DFT results

Within r2SCAN+rVV10 with HSE06 band edges + a hydrogenic model with r2SCAN's band mass, Al_Zn in MgZnSe2 (P-4m2) (alloy with ordered site occupancies, growth conditions best suited to forming the defect, μ_Al − μ_Al(elemental) = -0.1 eV, μ_Zn − μ_Zn(elemental) = 0 eV) (remark: not checked against measurements) is found to have a formation energy at the VBM for charge state 0 of 1.01 eV.

Within ωB97X-D3(BJ), the transition state of the gas-phase silylation Ir(hfac)(CO)2 + Si2H6 → Ir(SiH3)(CO)2 + SiH3OC(CF3)(CHC(CF3)(O)) (singlet path, step 1 of 2; hfac: hexafluoroacetylacetonate) is found to have a Si-O bond distance (bond that forms during the reaction) of 2.89 Å and a Mayer bond index of the Si-O bond that the reaction creates of 0.00.

Within RPBE//rev-vdW-DF2, the dissociation of adsorbed HCOOH into adsorbed HCOO and H on F-precovered Rh(111) (9.9 F atoms per nm²) (surface cell area 1.01 nm²) (remark: the barrier may be too high, as the path starts above the reactants' lowest state; any barrier to entering the layer is left out) is found to have a transition-state energy referenced to the vapour-phase reactant of 1.34 eV.

Within r²SCAN, Mn_i in ScAl7N8 (Cm) (ordered alloy) (remark: a lower state may be missing) is found to have a no. of unpaired e⁻ (charge +4) of 3, a no. of unpaired e⁻ (charge +3) of 2, a no. of unpaired e⁻ (charge +2) of 1, a no. of unpaired e⁻ (charge +1) of 0.0, a no. of unpaired e⁻ (charge -1) of 2 and a Mn site-projected magnetic moment inside the PAW augmentation sphere, defect charge +4 of 2.65 Bohr magnetons.

The Zn_Al–O_N complex in aluminum nitride (charge +1, spin 1/2, about Cs symmetry, nucleus: N with 4 Al at 1.89 Å, 2.95 Å from the atom with the most spin, mean of 2 alike) was studied in r2SCAN on HSE06 geometries, where its ¹⁴N quadrupole coupling constant e²qQ/h equals 0.32 MHz and its atomic spin population (Voronoi partitioning) equals 0.046 electrons.

The reaction O-Ta(NMe2)4* + OH → O-Ta(NMe2)3(OH)* + NMe2 (ligand's substitution by a radical; following O-H* + Ta(NMe2)5 → O-Ta(NMe2)4* + HNMe2; the grafted Ta is bonded to one O of the surface) on α-cristobalite SiO2(101) with 4.9 single silanols per nm² (1.63 nm² cell) was studied in r2SCAN+rVV10 (remark: the saddle may be that of another motion), where its d(Ta–O) at the TS (bond formed) equals 2.00 Å, its R(Ta-N) in the transition-state geometry, bond broken equals 3.25 Å and its lower bound on the size of the imaginary frequency along the reaction coordinate at the TS equals 48 cm⁻¹.

Within HSE06, polar orthorhombic (Pca21) Hf0.5Zr0.5O2 with Eu on 12.5% of the cation sites and compensating vacancies on 3.12% of the O sites (fully relaxed (zero stress), one Hf14Zr14Eu4O62 SQS realization, single ferroelectric domain, Voigt axes 1 ∥ long lattice vector and 3 ∥ P counted from fluorite) (remark: not checked against measurements) is found to have a piezoelectric coefficient e33 of -0.63 C/m2, a piezoelectric coefficient e31 of -0.49 C/m2, a piezoelectric coefficient e32 of -1.07 C/m2, a piezoelectric coefficient e15 of 0.11 C/m2 and a piezoelectric coefficient e24 of 0.63 C/m2.

Within r2SCAN+rVV10//rev-vdW-DF2, the reaction Al(CH3CH(CH2)CH3)3* → Al(CH3CH(CH2)CH3)2* + CH3CH(CH2)CH3* on Al-terminated θ-CuAl2(001) precovered with 1.6 acac per nm² (1.83 nm² cell, acac: acetylacetonate) (remark: the same calculation in rev-vdW-DF2 missed its lab check on clean surfaces' barriers; any barrier to entering the layer is left out; only an estimate, as no saddle converged) is found to have a transition-state energy referenced to the vapour-phase reactant of -0.70 eV.

Within transition-state theory with Eckart tunneling on PW6B95-D3(BJ)//ωB97X-D3(BJ), the gas-phase protolysis Sc(MeCp)3 + HCOOH → Sc(HCOO)(MeCp)2 + MeCpH (MeCpH: 1-methylcyclopentadiene) (remark: the same calculation in ωB97M-V missed its lab check on rates; overstated, as the saddle lies below the reactants) is found to have a log₁₀ of the rate coefficient in cm³ molecule⁻¹ s⁻¹ at 100 °C in the high-pressure limit of -10.8, a log₁₀ of the rate coefficient in cm³ molecule⁻¹ s⁻¹ at 200 °C in the high-pressure limit of -11.7, a log₁₀ of the rate coefficient in cm³ molecule⁻¹ s⁻¹ at 300 °C in the high-pressure limit of -12.2 and a log₁₀ of the rate coefficient in cm³ molecule⁻¹ s⁻¹ at 400 °C in the high-pressure limit of -12.6.

Within harmonic transition-state theory on rev-vdW-DF2, the reaction MoCp2Cl2* → Mo(cyclo[CCHCHCHCH])CpCl2* + H* on Mo(110) precovered with 9.1 CO per nm² (1.75 nm² cell) (remark: this method missed its lab check on clean surfaces' barriers; any barrier to entering the layer is left out; may be too fast, as any rise to the separated fragments isn't counted) is found to have a log₁₀ of the reaction probability per gas-surface collision at 300 °C, without blocking by the layer of 0.0.

Within LAK with a full core hole on r2SCAN geometries, an O atom (neighbours Ga at 1.91 Å (which has 6 O), In at 2.09 Å (5 O), In at 2.23 Å (6 O)) in amorphous oxide of In and Ga in the atomic ratio 1:2 (melt-quench model no. 7, without defects, 1 eV smearing, energy calibration from the experimental ZnO peak position) (remark: not checked against measurements; a learned potential made the glass) is found to have a peak absorption cross section at the oxygen K edge (1st peak out of 3) of 0.90 Mb, an absolute height of the 2nd of 3 peaks in the oxygen K-edge absorption spectrum of 0.65 Mb and a σ_abs at the 3rd of 3 O K-edge peaks of 0.47 Mb.

Within HSE06 on r2SCAN geometries, a Ga atom (neighbours O at 1.78, 1.85, 1.91 and 1.96 Å; nearest metal In at 3.10 Å; 1.64 Å from the defect) at an O vacancy (charge +2; the missing O was bonded to 3 Ga; nearest metals Ga at 1.6 Å, Ga at 2.4 Å, Ga at 3.1 Å, In at 3.3 Å and Ga at 3.6 Å) in amorphous oxide of In and Ga in the atomic ratio 1:5 (remark: such values missed their lab check; a learned potential made the glass; includes a lasting rearrangement of the glass) is found to have a ⁷¹Ga NMR quadrupolar coupling parameter C_Q of 35.0 MHz and an electric-field-gradient (EFG) asymmetry η of 0.72.